First-principles data

At the PET-OMat-S (machine-learned potential) level, PuAu5 intermetallic [No. 191] shows a shear modulus (Hill average) of 23.63 GPa, a Young's modulus (Hill average) of 65.94 GPa, an elastic constant C11 of 152.2 GPa, an elastic constant C12 of 82.45 GPa, an elastic constant C13 of 80.80 GPa and an elastic constant C33 of 153.0 GPa. According to SevenNet-l3i5 (machine-learned potential), ordered CaGe2Se1.5S1.5 [No. 10] has a shear modulus (Hill average) of 27.71 GPa, a Young's modulus (Hill average) of 68.78 GPa, a Poisson's ratio (Hill average) of 0.241, a longitudinal speed of sound in a polycrystal of 4.411 km/s, a transverse speed of sound in a polycrystal of 2.577 km/s and an elastic Debye temperature of 297.7 K. At the SevenNet-l3i5 (machine-learned potential) level, ordered Hf0.5Zr0.5TiCrRu [No. 115] shows a shear modulus (Hill average) of 20.80 GPa, a Young's modulus (Hill average) of 60.01 GPa, an elastic constant C11 of 201.8 GPa, an elastic constant C12 of 180.9 GPa, an elastic constant C13 of 139.1 GPa and an elastic constant C33 of 242.0 GPa. According to GGA-PBEsol, Rb2NaNbO4 [I-42m] has a shear modulus (Hill average) of 4.85 GPa, a Young's modulus (Hill average) of 13.89 GPa, an elastic constant C11 of 36.39 GPa, an elastic constant C12 of 26.61 GPa and an elastic constant C13 of 29.77 GPa. At the GGA-PBEsol level, Mg2HgS2Te [Imm2] (on the lattice of Cd2HgS2Te) shows a shear modulus (Hill average) of 16.34 GPa, a Young's modulus (Hill average) of 42.96 GPa, a Poisson's ratio (Hill average) of 0.314, a longitudinal speed of sound in a polycrystal of 3.712 km/s and a transverse speed of sound in a polycrystal of 1.931 km/s. At the GGA-PBEsol level, the sodium thorium fluoride Na2ThF6 [No. 71] shows a shear modulus (Hill average) of 21.10 GPa, a Young's modulus (Hill average) of 54.73 GPa, a Poisson's ratio (Hill average) of 0.297, a longitudinal speed of sound in a polycrystal of 3.819 km/s and a transverse speed of sound in a polycrystal of 2.052 km/s. According to EAM (force field), Cu3W13 [Amm2] has a shear modulus (Hill average) of 129.2 GPa, a Young's modulus (Hill average) of 329.0 GPa, a Poisson's ratio (Hill average) of 0.274, a longitudinal speed of sound in a polycrystal of 4.894 km/s, a transverse speed of sound in a polycrystal of 2.732 km/s and an elastic Debye temperature of 363.4 K. At the MACE-MPA-0 (machine-learned potential) level, Co2Pt2Ni3 intermetallic [No. 65] shows a shear modulus (Hill average) of 71.37 GPa, a Young's modulus (Hill average) of 192.9 GPa, a Poisson's ratio (Hill average) of 0.351, a longitudinal speed of sound in a polycrystal of 4.907 km/s, a transverse speed of sound in a polycrystal of 2.350 km/s and an elastic Debye temperature of 338.5 K. At the PET-OMat-S (machine-learned potential) level, Ga7P2Bi2Sb3 [No. 160] shows a shear modulus (Hill average) of 26.00 GPa, a Young's modulus (Hill average) of 65.46 GPa, an elastic constant C11 of 82.12 GPa, an elastic constant C12 of 28.46 GPa, an elastic constant C13 of 23.33 GPa and an elastic constant C33 of 92.59 GPa. At the PET-OMAD-S (machine-learned potential) level, CaY3In8 intermetallic [No. 160] shows a shear modulus (Hill average) of 32.07 GPa, a Young's modulus (Hill average) of 81.38 GPa, an elastic constant C11 of 100.9 GPa, an elastic constant C12 of 37.16 GPa, an elastic constant C13 of 37.93 GPa and an elastic constant C33 of 100.3 GPa. At the MACE-MPA-0 (machine-learned potential) level, ordered In0.5Al1.5NAs [No. 8] (remark: doubtful: it relaxed to a cell whose proportions differ from the given one's by over 8%) shows a shear modulus (Hill average) of 30.56 GPa, a Young's modulus (Hill average) of 83.12 GPa, a Poisson's ratio (Hill average) of 0.360, a Vickers hardness (empirical estimate) of 4.615 GPa, a longitudinal speed of sound in a polycrystal of 5.552 km/s and a transverse speed of sound in a polycrystal of 2.597 km/s. According to PET-OMat-S (machine-learned potential), ordered PbS0.1Se0.1Te0.8 [No. 12] has a shear modulus (Hill average) of 18.45 GPa, a Young's modulus (Hill average) of 47.59 GPa, a Poisson's ratio (Hill average) of 0.290, a longitudinal speed of sound in a polycrystal of 2.828 km/s, a transverse speed of sound in a polycrystal of 1.538 km/s and an elastic Debye temperature of 157.5 K.